Computed values

When orthorhombic La₄Ge₇ (C222₁) is calculated with r²SCAN, the calculated density is 6.56 g/cm³, the ΔE vs. competing phases is 1 meV atom⁻¹, the crystal binding energy relative to isolated atoms is 4.72 eV/atom and the density of states at the Fermi level is 0.39 per eV per atom.
We ran RPBE on the tetragonal Mn₅GeB₂(001) surface (I4/mcm) (slab: large) and found that its ΔE_H (RPBE) is -0.41 eV, its ΔE_N (RPBE) is -1.38 eV and its DFT-RPBE ΔΔE_ads(H − N) is 0.976 eV.
When Ba7Al4Sb9 (Pmmn) is calculated with HSE06, the calculated band gap is 0.00 eV.
We ran r²SCAN on interstitial Ni in In3AlN4 (Cm) (remark: may include the filling of a band, with the framework broken) and found that its Eb of one added Ni atom is -2.55 eV.
We ran r²SCAN on SmNb2N4 (Pnma) and found that its calculated density is 7.72 g/cm³, its ΔE vs. competing phases is 65 meV atom⁻¹ and its density of states at the Fermi level is 0.35 per eV per atom.
When monoclinic NbIrSr₂O₆ (C2/m) is calculated with r²SCAN, the enthalpy of formation is -2.62 eV/atom.
When rhombohedral Al₃VHf₂ (R3̄m) is calculated with r²SCAN (remark: 61% if the elements aren't told apart), the dominant facet family's share of the equilibrium crystal shape (ECS) area is 33.5 %.
When rhombohedral Bi₂CaTe₄ (R3̄m) is calculated with HSE06+D3, the calculated band gap is 1.09 eV.
When Mn2GaC MAX phase (P63/mmc) is calculated with r2SCAN+rVV10, the average volume per atom is 11.2 Å3/atom.
When triclinic Cr₁₅Ca₁₆AsO₄₈ (P1̄) is calculated with r2SCAN+U, the bulk modulus B is 192 GPa.
When orthorhombic SbTeO₃Cl (Pnma) (element: Te) is calculated with r2SCAN, with a core hole, the mean Te 3d5/2 core-level binding energy from core-hole calculations is 575.15 eV and the site-to-site spread in Te 3d5/2 binding energy (max − min) is 0.00 eV.
When cubic ordered CdTe₀.₇₅S₀.₂₅ (P4̄3m) is calculated with a search for surface states (r2SCAN+rVV10), the calculated energy gap at the crystal face is 0.99 eV.
We ran r²SCAN on hexagonal AlCu₅ (P6̄2m) and found that its calculated band gap is 0.00 eV.
When TaW2B4 (Immm) is calculated with r2SCAN+rVV10, the enthalpy of formation is -0.52 eV/atom.
We ran r2SCAN+rVV10 on the orthorhombic CrY₃C₃(010) surface (Cmcm) and found that its specific surface energy is 1.40 J/m2.
When Sc5Te6 (C2/m) is calculated with r2SCAN+rVV10, the equilibrium crystal shape (ECS) elongation is 1.01, the degree of flatness of the equilibrium particle shape is 1.01, the dominant facet family's share of the equilibrium crystal shape (ECS) area is 61 %, the area-averaged γ of the equilibrium crystal shape (ECS) is 0.53 J/m2, the formation energy at a particle size of 5 nm is -1.286 eV/atom and the degree of sphericity of the equilibrium crystal habit is 0.83.